1. NbP in I4_1md, No. 109, -1% [110] uniaxial strain: DFT (PBEsol) a 3.302 angstrom, lattice parameter c 11.35 angstrom, crystallographic density D_x 6.649 g/cc, mean distance to the closest neighbouring atom 2.507 angstrom, minimum distance from P to its nearest neighbors 2.507 angstrom, maximum first-shell P–neighbour separation r_max 2.527 angstrom [lab value: unstrained NbP (tetragonal, I41md): density = 6.5 g/cm³ (298 K); unstrained NbP (β, I41md): a = 3.34, c = 11.408 Å]
2. Y2ScInN4 in Cm, +1% biaxial strain in the (001) plane: DFT (PBEsol) a 11.13 angstrom, lattice constant b 3.377 angstrom, lattice parameter c 5.736 angstrom, crystallographic density D_x 6.148 g/cc, mean distance to the closest neighbouring atom 2.301 angstrom, minimum distance from In to its nearest neighbors 2.333 angstrom